DFT results

A (11-20)-oriented surface of HfPdNiAl intermetallic in P-6m2 (8.3 Å film) was studied in LDA, where its E_vac − E_F equals 4.35 eV.

A (10-10)-oriented surface of Mg2YPd4Al intermetallic in R-3m (6.5 Å film) was studied in PBEsol, where its E_vac − E_F equals 3.63 eV.

A (11-20)-oriented surface of MgCuS2 (magnesium copper sulfide) in P3m1 (5.7 Å film) was studied in LDA, where its E_vac − E_F equals 5.67 eV.

Within PBEsol, a (100) film of HfZrMo (about 8 Å thick, with Ti for the outermost Zr) is found to have an E_vac − E_F of 3.47 eV.

A (0 0 1)-oriented surface of FeZn2 intermetallic in I41/amd (10.9 Å film) was studied in r2SCAN, where its E_vac − E_F equals 4.39 eV.

The (110) surface of Zr2MoRh in Fm-3m (4.6 Å film) was studied in rev-vdW-DF2, where its E_vac − E_F equals 4.30 eV.

A sheet of VPtS4 (vanadium platinum sulfide) in C2/m (1 layer) was studied in r2SCAN+D3(BJ), where its E_vac − E_F equals 6.25 eV.

Within r2SCAN+D3(BJ)-ATM, a (0 1 0)-oriented surface of Ru3CuAl6 intermetallic in Amm2 (8.7 Å film) is found to have an E_vac − E_F of 4.68 eV.

Within r2SCAN+rVV10, a (1 0 0)-oriented surface of LiO3 (lithium oxide) in Imm2 (6.8 Å film) is found to have an E_vac − E_F of 5.15 eV.

Within PBEsol, a (0 1 0)-oriented surface of Pb3SSe2 in C2/c (6.4 Å film) is found to have an E_vac − E_F of 4.28 eV.

Within TM, a (100) film of SrMg2PtGa (about 9 Å thick) is found to have an E_vac − E_F of 3.42 eV.

Within PBEsol, Al substituting for Mo in a sheet of MoTe2 (11.1% Al) is found to have an E_vac − E_F of 4.68 eV.

A (1 1 1)-oriented surface of AuCu3-type UIr3 (6.9 Å film) was studied in HSEsol, where its E_vac − E_F equals 4.38 eV.

A (11-20)-oriented surface of HfV3C4 (hafnium vanadium carbide) in R-3m (4.5 Å film) was studied in r2SCAN, where its E_vac − E_F equals 4.10 eV.

Within PBEsol, a (1 1 0)-oriented surface of ScAu2Si (scandium gold silicide) in Cmcm (11.1 Å film) is found to have an E_vac − E_F of 4.84 eV.

Within HSE06, a (001) film of Ta3Mo intermetallic (about 11 Å thick ({332} on the underlying cubic axes), with W for the outermost Ta) is found to have an E_vac − E_F of 4.31 eV.

Within HSE06, a (11-20)-oriented surface of AuSnAs (gold tin arsenide) in P3m1 (9.8 Å film) is found to have an E_vac − E_F of 4.72 eV.

A (0 1 0)-oriented surface of Mg2Rh3Si (magnesium rhodium silicide) in Cmmm (19.0 Å film) was studied in r2SCAN, where its E_vac − E_F equals 4.43 eV.

Within TM, a sheet of ZrVSe4 in P2/m (2 layers) is found to have an E_vac − E_F of 5.61 eV.

A (0 0 1)-oriented surface of Pt6Cu5Sb (platinum copper antimonide) in Immm (11.9 Å film) was studied in PBEsol, where its E_vac − E_F equals 5.22 eV.

The (100) surface of Mg4LaIr2 in P42/mnm (12.6 Å film) was studied in BEEF-vdW, where its E_vac − E_F equals 3.99 eV.

Within rVV10, a sheet of ZrSnSe4 (zirconium tin selenide) in Imm2 (2 layers) (remark: doubtful) is found to have an E_vac − E_F of 5.62 eV.

A (10-10)-oriented surface of LuCuIn intermetallic in P-62m (18.9 Å film) was studied in r2SCAN+D3(BJ)-ATM, where its E_vac − E_F equals 3.61 eV.

A (0 1 0)-oriented surface of Sr2Ni2Sn2N (strontium nickel tin nitride) in C2/m (4.2 Å film) was studied in r2SCAN, where its E_vac − E_F equals 2.85 eV.

A (110) film of MgYPt2 intermetallic (about 7 Å thick, with Al for the outermost Mg) was studied in rev-vdW-DF2 (remark: doubtful), where its E_vac − E_F equals 3.96 eV.

Within HSE06, a (1 0 0)-oriented surface of BaAuIn2Si (barium gold indium silicide) in I4mm (6.9 Å film) is found to have an E_vac − E_F of 3.62 eV.

The (001) surface of Hf5Bi4 in I4/m (5.7 Å film) was studied in r2SCAN+D3(BJ), where its E_vac − E_F equals 4.33 eV.

Within HSE06, the (100) surface of HfZr5N5 in C2/m (14.5 Å film) is found to have an E_vac − E_F of 2.81 eV.

A (11-20)-oriented surface of Ba2Pt intermetallic in R-3m (11.3 Å film) was studied in HSE06, where its E_vac − E_F equals 2.25 eV.

Within WC, As_Te (5-fold site) in a sheet of InSbTe2 (1 in 16) (remark: doubtful) is found to have an E_vac − E_F of 4.06 eV.

Within r2SCAN, the (11-20) surface of Ba4IrCuZn2 in P-6m2 (4.4 Å film) is found to have an E_vac − E_F of 2.39 eV.

Within HISS, a (1 1 0)-oriented surface of MnFe2PtNi2 intermetallic in P4mm (3.7 Å film) (remark: not the ground state) is found to have an E_vac − E_F of 4.35 eV.